rev-vdW-DF2//r2SCAN+rVV10 gives the etch step *HfCl + HCl(g) → *HfCl-Cl + H (on 1 O) (HCl splitting its H-Cl bond; once the site has reacted with 1 HCl) on clean m-HfO₂(1̄11) (1.31 nm² supercell) (remark: not checked against measurements; a higher saddle may lie on the way; a lower path may exist; other bonds change too; the product isn't quite the equation's; the saddle covers only a later part of the step; the saddle covers only part of the step) an activation energy of the reverse reaction of 0.28 eV.

HISS gives V_O defect in the interface region of a-Al₂O₃ on a-SiO₂ (0.5 Å into the amorphous SiO2 from interface 1, total charge +1, reaction: H in the O vacancy → the vacancy + H on a nearby anion) (remark: one path at one site in one model; more than one step, with one saddle converged; the products have a lower arrangement; not checked against measurements) a reverse reaction barrier of 0.47 eV.

HISS gives V_O defect in the interface region of a-Al₂O₃ on a-InGaZnO₄ (1.4 Å into the amorphous Al2O3 from interface 2, total charge +2, reaction: H in the O vacancy + H on a nearby anion → the vacancy + H2) (remark: one path at one site in one model; the end differs between HSE06 and r2SCAN; not checked against measurements) a reverse reaction barrier of 0.50 eV.

rev-vdW-DF2//r2SCAN+rVV10 gives the etch step *RuCl + *Cl → RuCl2(g) (the Ru is an adatom, and takes Cl from the terrace) on Ru(0001) with a terrace Cl coverage of 4.0 nm⁻² (1.01 nm² supercell) (remark: not checked against measurements; a higher saddle may lie on the way; the product is barely a minimum) a reverse activation energy from the adsorbed products of 0.01 eV.

HISS predicts that a single O vacancy in the near-interface region of an amorphous Al₂O₃/(2̄01)-oriented β-Ga₂O₃ structure (3.1 Å into the amorphous Al2O3 from interface 1, total charge +1, reaction: H in the O vacancy → the vacancy + H on a nearby anion) (remark: one path at one site in one model; not checked against measurements) has a reverse reaction barrier of 0.17 eV.

HSE06 predicts that a silicon dangling bond with two O back-bonds and one Si back-bond near the SiO₂/Si(110) interface (1.4 Å into the amorphous SiO2 from interface 1, total charge 0, reaction: Si-H + H2O → Si-OH + H2) (remark: one path at one site in one model; the products have a lower arrangement; not checked against measurements) has a reverse reaction barrier of 1.77 eV and a reaction energy of -0.03 eV.

HSE06-D3(BJ)//r2SCAN+rVV10 with a ωB97M-V cluster correction predicts that the etch step (*Si)SiF3 + *Si-F → *Si-*Si + SiF4(g) (SiF4 leaving, with a neighbour's F; once the site has reacted with 2 F2) on Si(110), with one F on each top Si atom (1.25 nm² cell) (remark: r2SCAN+rVV10 missed its lab check on barriers; a higher saddle may lie on the way; may include the relief of strain in an etched pit; the saddle covers only a later part of the step; the saddle covers only part of the step) has a reverse activation energy relative to the adsorbed products of 2.16 eV.

rev-vdW-DF2//r2SCAN+rVV10 gives the etch step (*Si)GeCl3 + HCl(g) → *SiH + GeCl4(g) (HCl breaking the last Ge-Si back bond; once the site has reacted with 2 Cl2) on Si₀.₅Ge₀.₅(100)-(2×1) slab with every dimer atom bonded to a single Cl (Ge site with initial d(Ge–Cl) = 2.17, 2.17, 2.17 Å and d(Ge–Si) = 2.52 Å, 1.22 nm² supercell) (remark: r2SCAN+rVV10 missed its lab check on barriers; a barrierless path may exist; a higher saddle may lie on the way; includes the strain of a crowded layer; one random arrangement of the alloy; the saddle covers only a later part of the step; the saddle covers only part of the step) a reverse activation energy from the adsorbed products of 2.30 eV.

r²SCAN gives Si dangling bond with mixed Ge/O/Si backbonding near the interface of a HfO₂/SiO₂ stack on Si₀.₇₅Ge₀.₂₅(001) pseudomorphic to Si (0.6 Å into the Si0.75Ge0.25 from interface 1, the upper (001) face of Si0.75Ge0.25 against SiO2, total charge 0, reaction: Si• + HF → Si-F + H) (remark: one path at one site in one model; the released atom ends up bonded, not free; not checked against measurements) a reverse reaction barrier of 1.86 eV.

r2SCAN+rVV10 predicts that a Si dangling bond (backed by three O) near the interface of SiO2 on the polar faces of 4H-SiC (4.6 Å into the amorphous SiO2 from interface 1, the Si face, (0001), of 4H-SiC against SiO2, total charge 0, reaction: Si-H + NH3 → Si-NH2 + H2) (remark: one path at one site in one model; an end point may not be fully relaxed; not checked against measurements) has a reverse reaction barrier of 2.36 eV.

ωB97M-V//r2SCAN+rVV10 gives the etch step *Ga + *AsH2 + HCl(g) → *Ga-Cl + AsH3(g) (HCl turning AsH2 into AsH3; once the site has reacted with 1 HCl) on GaAs(110), with one OH on each top Ga and one H on each top As (1.35 nm² supercell) (remark: not checked against measurements; a barrierless path may exist; a higher saddle may lie on the way; a lower path may exist; a surface atom is also pulled from its site; the saddle covers only a later part of the step; the saddle covers only part of the step; the surface is metastable, as it has a lower form) a reverse activation energy from the adsorbed products of 0.26 eV.

rev-vdW-DF2//r2SCAN+rVV10 predicts that the etch step (*N)3Si(NH2) + HF(g) + HF(g) → (*N)2SiF(NH2) + *NH + HF(g) (HF breaking the Si-N back bond, with a second HF as the proton's relay) on β-Si3N4(10-10) with 4.5 NH2 and 4.5 NH per nm² (1.32 nm² cell) (remark: r2SCAN+rVV10 missed its lab check on barriers; a higher saddle may lie on the way; a lower path may exist; the saddle covers only a later part of the step; the saddle covers only part of the step) has a reverse activation energy relative to the adsorbed products of 1.36 eV.

HSE06 gives a Ga dangling bond back-bonded to three N atoms near the Al₂SiO₅/GaN(0001) interface (0.9 Å into the GaN from interface 1, the Ga face, (0001), of GaN against Al2SiO5, total charge 0, reaction: Ga• + H2 → Ga-H + H) (remark: one path at one site in one model; the end was held apart, and is no minimum; the released atom ends up bonded, not free; not checked against measurements) a reverse reaction barrier of 0.17 eV and a reaction energy of 0.43 eV.

r²SCAN predicts that V_O defect in the interface region of a-Al₂O₃ on a-In₃GaZn₂O₈ (2.1 Å into the amorphous Al2O3 from interface 2, total charge +1, reaction: H in the O vacancy → the vacancy + H on a nearby anion) (remark: one path at one site in one model; the products have a lower arrangement; not checked against measurements) has a reverse reaction barrier of 0.46 eV and a reaction energy of 2.56 eV.

HISS gives an O vacancy near the interface of HfO₂/SiO₂ on Si(001) (1.1 Å into the amorphous HfO2 from interface 2, the first interface of SiO2 with HfO2, total charge 0, reaction: the O vacancy + H2 → 2 H on its cations) (remark: one path at one site in one model; the H2 is bound to the site; a doubtful saddle; no saddle lies above both ends; not checked against measurements) a reverse reaction barrier of 2.62 eV.

RPBE gives V_O defect in the interface region of a-HfO₂ on a-SiO₂ (5.4 Å into the amorphous SiO2 from interface 1, total charge 0, reaction: Si-Si + H2 → Si-H + H-Si) (remark: one path at one site in one model; the products have a lower arrangement; not checked against measurements) a reverse reaction barrier of 1.97 eV and a reaction energy of 1.57 eV.